DFT results

- ZrIr$_{3}$(100)/PaAs(100) junction: r2SCAN+rVV10 work of separation 5.12 J/m2, minimum atom–atom distance between film and substrate 2.73 Å, contact potential difference Φ(ZrIr$_{3}$) − Φ(PaAs) 1.85 eV
- NaI(100)/RuSi(100) junction: r2SCAN+rVV10 work of separation 0.874 J/m2, minimum atom–atom distance between film and substrate 2.76 Å, interface dipole potential -0.822 eV
- monoclinic HfO$_{2}$(10-1)/TiS$_{3}$(001) junction: r2SCAN+rVV10 work of separation 0.532 J/m2, minimum atom–atom distance between film and substrate 2.89 Å, interface dipole potential 0.789 eV
- Mo(110) on MgWO4(010) (wolframite structure): r2SCAN+rVV10 (remark: this method failed a lab check: a work of adhesion's change between two substrates) work of separation 1.15 J/m2, W$_{ad}$ (capped at 2γ_metal) 1.15 J/m2, Young–Dupré contact angle 131 degrees
- junction between PbTiO$_{3}$ and CaZrO$_{3}$, strained to PbTiO$_{3}$ (001): a dielectric-dependent hybrid + SOC (remark: this method failed a lab check: barrier for electrons) CBM of CaZrO$_{3}$ relative to PbTiO$_{3}$ 2.31 eV
- (1 1 0) Ti$_{3}$WO surface [Pm-3m, No. 221]: r2SCAN electron work function 3.17 eV
- MgF$_{2}$(100) on a GeF$_{2}$(011) substrate: r2SCAN+rVV10 with HSE06 band edges VBM of MgF$_{2}$ relative to GeF$_{2}$ -3.95 eV, CBM of MgF$_{2}$ relative to GeF$_{2}$ 0.536 eV
- V$_{4}$N [P3$_{1}$21, No. 152]: r2SCAN magnetization M 0.00 μB/atom
- Tl2Ge2O7 [P21/c]: an estimate of the branch point (r2SCAN) charge neutrality level (CNL) measured from the top of the valence band 2.71 eV
- CsICl$_{2}$(10-11) on a PbSe(110) substrate: r2SCAN+rVV10 with HSE06 band edges VBM of CsICl$_{2}$ relative to PbSe -1.78 eV, CBM of CsICl$_{2}$ relative to PbSe 1.12 eV
- 4H SiC(10-10)/hexagonal GaN(10-10) junction: r2SCAN+rVV10 work of separation 2.61 J/m2, minimum atom–atom distance between film and substrate 1.58 Å, interface dipole potential 0.583 eV
- CdBr$_{2}$(0001) [4H polytype] on a SrGd$_{2}$O$_{4}$(001) substrate: r2SCAN+rVV10 with HSE06 band edges (remark: 4f levels left out) VBM of CdBr$_{2}$ relative to SrGd$_{2}$O$_{4}$ -1.83 eV, CBM of CdBr$_{2}$ relative to SrGd$_{2}$O$_{4}$ -3.03 eV
- L21 Co$_{2}$ZrAl: r2SCAN bulk modulus K 150 GPa
- Ba$_{3}$GeO(010) on a GaP(100) substrate: r2SCAN+rVV10 with HSE06 band edges VBM of Ba$_{3}$GeO relative to GaP 0.384 eV, CBM of Ba$_{3}$GeO relative to GaP -1.25 eV
- TiN(100)/CaMg$_{2}$N$_{2}$(0001) junction: r2SCAN+rVV10 minimum atom–atom distance between film and substrate 1.95 Å, interface dipole potential 1.10 eV
- 2D heterostructure ZrS$_{2}$/WSTe: r2SCAN+rVV10 (remark: unreliable, as it has next to no gap) interfacial binding energy (E$_{b}$) 16.9 meV Å⁻², separation between the two sheets 3.56 Å, interface dipole energy 0.685 eV
- ZnO/Cd0.25Zn0.75O on Cd0.125Zn0.875O(0001): HSE06 + SOC CBM of Cd$_{0.25}$Zn$_{0.75}$O relative to ZnO -0.498 eV, computed band gap E$_{g}$ of ZnO 2.48 eV, computed band gap E$_{g}$ of Cd$_{0.25}$Zn$_{0.75}$O 1.89 eV
- Ag(111)/hexagonal Si$_{3}$N$_{4}$(0001) junction: r2SCAN+rVV10 minimum atom–atom distance between film and substrate 2.26 Å, interface dipole potential -1.00 eV
- Fm-3m Ni(100) on Fm-3m LiF(100): r2SCAN+rVV10 with HSE06 band edges (remark: this method failed a lab check: a barrier's change between two metals on one substrate) Schottky barrier Φ$_{n}$ 5.92 eV, Schottky barrier Φ$_{p}$ 5.93 eV
- BaF$_{2}$(111)/Bi$_{2}$GeTe$_{4}$(0001) junction: r2SCAN+rVV10 work of separation 0.301 J/m2, minimum atom–atom distance between film and substrate 3.49 Å, interface dipole potential -0.0533 eV
- LaOBr(001) on a Ba$_{2}$ZnO$_{3}$(001) substrate: r2SCAN+rVV10 with HSE06 band edges VBM of LaOBr relative to Ba$_{2}$ZnO$_{3}$ -2.23 eV, CBM of LaOBr relative to Ba$_{2}$ZnO$_{3}$ -1.68 eV
- Zr$_{18}$Mo$_{8}$B$_{3}$ [C2/m, No. 12]: r2SCAN shear modulus G 47 GPa, elastic modulus 126 GPa
- AlP(110) on a SiC$_{2}$N$_{4}$(110) substrate: r2SCAN+rVV10 with HSE06 band edges VBM of AlP relative to SiC$_{2}$N$_{4}$ 1.57 eV, CBM of AlP relative to SiC$_{2}$N$_{4}$ -1.73 eV
- ZnSe(111)B on a La$_{2}$O$_{2}$S(0001) substrate, lattice match 3: r2SCAN+rVV10 with HSE06 band edges VBM of ZnSe relative to La$_{2}$O$_{2}$S 0.240 eV, CBM of ZnSe relative to La$_{2}$O$_{2}$S -1.50 eV